Computed values

The (0001) surface of KHgSb in P63/mmc was studied in r²SCAN, where its electron work function equals 1.95 eV.
The (110) surface of cubic BaNbO3 was studied in r²SCAN, where its electron work function equals 2.97 eV.
Within r²SCAN, the (102) surface of Ir2NbAl in P4/mmm, no. 123 is found to have an electron work function of 4.89 eV.
Within RPBE, the (011) surface of MnP-type PdGe is found to have an electron work function of 4.40 eV.
Within r²SCAN+rVV10, the (011) surface of Mg3Ni2Ga9 in Immm, no. 71 (spin-unpolarized) is found to have an electron work function of 3.98 eV.
The (11-22) surface of AlB2-type ZrB2 in P6/mmm, no. 191 was studied in r²SCAN, where its electron work function equals 3.73 eV. Experimentally, ZrB2 (P6/mmm) has a work function of 3.6 eV (thermionic emission).
Within r²SCAN, the (001) surface of Ca3Au4Ga4 in Immm, no. 71 is found to have an electron work function of 4.20 eV.
The (110) surface of NiRu2Al3 in Cmmm, no. 65 (spin-unpolarized) was studied in r²SCAN, where its electron work function equals 4.33 eV.
The (101) surface of GdTl in P4/mmm was studied in r²SCAN, where its electron work function equals 3.64 eV.
The (111) surface of LaSnBi in Cmcm, no. 63 was studied in r²SCAN+rVV10, where its electron work function equals 3.79 eV.
Within r²SCAN, the (121) surface of Ho2AlSi2 in Immm is found to have an electron work function of 3.50 eV.
Within r²SCAN, the (10-10) surface of Ca3Pt2 in R-3, no. 148 is found to have an electron work function of 2.98 eV.